Calculated properties

- PdAu [R-3m, #166], platinum atom occupying a gold lattice site (Pt_Au), substituted fraction x = 1/16: DFT (PBE) (remark: doubtful) average DOS within approximately ±0.4 eV of the Fermi level 0.682 states/eV per atom
- delta-MoN [P63mc], Se substituting for N (site 2 of 2), 12.5% Se: DFT (PBEsol) average DOS within approximately ±0.4 eV of the Fermi level 0.431 states/eV per atom
- TiCrP [P-62m, #189]: rSCAN average DOS within approximately ±0.4 eV of the Fermi level 0.603 states/eV per atom
- TaVN2 [P-6]: DFT (PBE) (remark: doubtful) average DOS within approximately ±0.4 eV of the Fermi level 0.251 states/eV per atom
- SrPtSb [P-6m2, #187], neutral antimony antisite on the platinum site (Sb_Pt), (0001) biaxial strain ε = +0.75% (indexed on the ordered crystal's axes), 24 atoms per cell: DFT (PBE) average DOS within approximately ±0.4 eV of the Fermi level 0.438 states/eV per atom
- NiAl7 [P-1], neutral Al vacancy (next to 11 Al and 1 Ni), 32-atom cell: DFT (PBEsol) average DOS within approximately ±0.4 eV of the Fermi level 0.421 states/eV per atom
- HfAgGa2 [P4/mmm, #123], neutral hafnium antisite on the gallium site (Hf_Ga), simulation box of 32 atoms: r2SCAN+rVV10 average DOS within approximately ±0.4 eV of the Fermi level 0.396 states/eV per atom
- Ti2NbCN2 [P3m1, #156], neutral carbon vacancy (V_C), simulation box of 24 atoms: DFT (r2SCAN) average DOS within approximately ±0.4 eV of the Fermi level 0.422 states/eV per atom
- WGeSi [Ibam, #72]: DFT (PBEsol) average DOS within approximately ±0.4 eV of the Fermi level 0.199 states/eV per atom
- Ga3BP3Sb [Pmm2, #25], silicon atom occupying a phosphorus lattice site (Si_P) (site 3 of 3), substituted fraction x = 1/12: DFT (r2SCAN) average DOS within approximately ±0.4 eV of the Fermi level 0.078 states/eV per atom
- HfTi5N6 [P-1, #2], carbon atom occupying a nitrogen lattice site (C_N) (next to 2 Hf and 4 Ti), substituted fraction x = 1/12: DFT (PBEsol) average DOS within approximately ±0.4 eV of the Fermi level 0.386 states/eV per atom
- simple cubic Se [Pm-3m, #221]: PW91 average DOS within approximately ±0.4 eV of the Fermi level 0.479 states/eV per atom
- Ti3VAl2C2 [P3m1, #156]: DFT (r2SCAN) average DOS within approximately ±0.4 eV of the Fermi level 0.421 states/eV per atom
- Fe2Co3Ni3 [Pmmm, #47], manganese atom occupying a nickel lattice site (Mn_Ni) (site 3 of 3), 8.33% Mn-doped: r2SCAN+rVV10 average DOS within approximately ±0.4 eV of the Fermi level 0.694 states/eV per atom, spin polarization near the Fermi level -62.28 %, total magnetization of the cell 55.99 Bohr magnetons, highest spin moment of any atom 3.409 Bohr magnetons
- HfZr4C2N3 [C2/m, #12], neutral hafnium interstitial (Hf_i), simulation box of 30 atoms: DFT (PBE) average DOS within approximately ±0.4 eV of the Fermi level 0.294 states/eV per atom
- TiMoS3Se [P3m1, #156], antimony atom occupying a sulfur lattice site (Sb_S) (site 3 of 3), substituted fraction x = 1/12: PBE+D3(BJ) average DOS within approximately ±0.4 eV of the Fermi level 0.354 states/eV per atom
- ZrTiN2 [P4/mmm, #123], hafnium atom occupying a zirconium lattice site (Hf_Zr), 25% Hf-doped: DFT (r2SCAN) average DOS within approximately ±0.4 eV of the Fermi level 0.414 states/eV per atom
- Ti2TaCo9 [P4/mmm]: DFT (PBE) average DOS within approximately ±0.4 eV of the Fermi level 1.299 states/eV per atom
- Si2CGe [P-4m2, #115], antimony atom occupying a germanium lattice site (Sb_Ge), substituted fraction x = 1/8: DFT (PBE) average DOS within approximately ±0.4 eV of the Fermi level 0.158 states/eV per atom
- CoAl [R-3m], neutral Al-on-Co antisite, 32-atom cell: DFT (PBEsol) average DOS within approximately ±0.4 eV of the Fermi level 0.857 states/eV per atom, spin polarization near the Fermi level -21.90 %, highest spin moment of any atom 0.634 Bohr magnetons
- ScHf2C3 [P-3m1, #164], neutral scandium antisite on the hafnium site (Sc_Hf), simulation box of 24 atoms: DFT (PBE) average DOS within approximately ±0.4 eV of the Fermi level 0.373 states/eV per atom
- YB4 [P4/mbm, #127], selenium atom occupying a boron lattice site (Se_B) (site 2 of 3), substituted fraction x = 1/32: DFT (PBE) average DOS within approximately ±0.4 eV of the Fermi level 0.133 states/eV per atom
- Cr3Si [Pm-3n, #223], neutral silicon vacancy (V_Si), simulation box of 32 atoms: DFT (r2SCAN) average DOS within approximately ±0.4 eV of the Fermi level 0.651 states/eV per atom
- CoCuAl3 [P3m1, #156]: DFT (PBEsol) average DOS within approximately ±0.4 eV of the Fermi level 0.318 states/eV per atom
- Al4N2SbP [Pm, #6], neutral phosphorus antisite on the antimony site (P_Sb), simulation box of 32 atoms: DFT (PBEsol) average DOS within approximately ±0.4 eV of the Fermi level 0.117 states/eV per atom
- WVS2Te2 [P3m1, #156]: rSCAN average DOS within approximately ±0.4 eV of the Fermi level 0.246 states/eV per atom, spin polarization near the Fermi level -30.26 %, highest spin moment of any atom 0.926 Bohr magnetons
- HfZrN2 [P-6m2, #187]: DFT (PBEsol) average DOS within approximately ±0.4 eV of the Fermi level 0.262 states/eV per atom
- HfTiN2 [Pmmn, #59]: DFT (r2SCAN) average DOS within approximately ±0.4 eV of the Fermi level 0.324 states/eV per atom
- HfZrTi2W8 [P3m1, #156], niobium atom occupying a titanium lattice site (Nb_Ti) (next to 1 Hf, 3 Ti and 12 W), 16.7% Nb-doped: DFT (r2SCAN) average DOS within approximately ±0.4 eV of the Fermi level 0.501 states/eV per atom
- Ag3In [P-6m2, #187], gold atom occupying a silver lattice site (Au_Ag) (next to 9 Ag and 3 In), 16.7% Au-doped: DFT (PBEsol) (remark: doubtful) average DOS within approximately ±0.4 eV of the Fermi level 0.295 states/eV per atom
- HfNi4As2 [P4_2/mnm, #136]: DFT (PBEsol) average DOS within approximately ±0.4 eV of the Fermi level 0.720 states/eV per atom
- Zr2Ti3N5 [C2/m, #12], neutral nitrogen vacancy (V_N) (next to 2 Ti and 4 Zr), simulation box of 30 atoms: r2SCAN+rVV10 average DOS within approximately ±0.4 eV of the Fermi level 0.417 states/eV per atom